Computed values

parallel bilayer of BN midway between Ab Bc and Ab Ca stacking, under -1% biaxial strain, stacking listed bottom to top, anions in uppercase; optB86b-vdW (remark: not checked against measurements; sensitive to the choice of valence shells); energy relative to Ab Bc stacking: 4.22 meV per unit cell; vdW gap d_vdW (atomic plane to atomic plane): 3.303 Å